Computed values

Within AMSET without the carriers' screening of phonons (r²SCAN's bands fitted to HSE06's, with spin-orbit coupling), Cs2LiBi (P63/mmc) (temperature: 600, bands: hse06, carriers: holes, doping: 19) is found to have a μ_h (AMSET, 600 K) of 9 cm² V⁻¹ s⁻¹, a hole drift mobility along the second-best axis at T = 600 K from AMSET of 12 cm² V⁻¹ s⁻¹, a relative contribution of polar optical phonons to hole scattering in the pure crystal at 600 K of 97 %, a polar optical phonon scattering rate of holes in the pure crystal at 600 K of 236.0 per ps, a hole drift mobility μ computed using AMSET at a carrier density of 10¹⁹ cm⁻³ and 600 K of 8 cm² V⁻¹ s⁻¹ and a p-type conductivity at p = 10¹⁹ cm⁻³ and 600 K (AMSET) of 14 S/cm.

Within AMSET without the carriers' screening of phonons (r²SCAN's bands fitted to HSE06's, with spin-orbit coupling), orthorhombic SrNb2O4 (Pbcm) is found to have a μ_h (AMSET, 600 K) of 21 cm² V⁻¹ s⁻¹, an AMSET-calculated p-type power factor maximized over carrier concentration at 600 K of 4.3 μW/(cm K²), a Seebeck coefficient calculated with AMSET at 600 K and a hole concentration of 10¹⁹ cm⁻³ of 312 μV/K, a figure of merit zT at 600 K and optimal hole doping, using an assumed value of κ_l of 0.22, a hole drift mobility along the second-best axis at T = 600 K from AMSET of 23 cm² V⁻¹ s⁻¹ and a polar optical phonon scattering rate of holes in the pure crystal at 600 K of 117.3 per ps.

orthorhombic ScAsTe3 (Pnma) (temperature: 600, bands: hse06, carriers: holes, doping: 19) was studied in AMSET without the carriers' screening of phonons (r²SCAN's bands fitted to HSE06's, with spin-orbit coupling), where its μ_h (AMSET, 600 K) equals 12 cm² V⁻¹ s⁻¹, its hole drift mobility along the second-best axis at T = 600 K from AMSET equals 13 cm² V⁻¹ s⁻¹, its relative contribution of polar optical phonons to hole scattering in the pure crystal at 600 K equals 94 %, its polar optical phonon scattering rate of holes in the pure crystal at 600 K equals 159.7 per ps, its hole drift mobility μ computed using AMSET at a carrier density of 10¹⁹ cm⁻³ and 600 K equals 11 cm² V⁻¹ s⁻¹ and its p-type conductivity at p = 10¹⁹ cm⁻³ and 600 K (AMSET) equals 18 S/cm.

cubic NaMg3NbAs4 (P-43m) (temperature: 600, bands: hse06, carriers: holes, doping: 19) was studied in AMSET without the carriers' screening of phonons (r²SCAN's bands fitted to HSE06's, with spin-orbit coupling), where its μ_h (AMSET, 600 K) equals 7 cm² V⁻¹ s⁻¹, its hole drift mobility along the second-best axis at T = 600 K from AMSET equals 7 cm² V⁻¹ s⁻¹, its relative contribution of polar optical phonons to hole scattering in the pure crystal at 600 K equals 92 %, its polar optical phonon scattering rate of holes in the pure crystal at 600 K equals 237.3 per ps, its hole drift mobility μ computed using AMSET at a carrier density of 10¹⁹ cm⁻³ and 600 K equals 6 cm² V⁻¹ s⁻¹ and its p-type conductivity at p = 10¹⁹ cm⁻³ and 600 K (AMSET) equals 10 S/cm.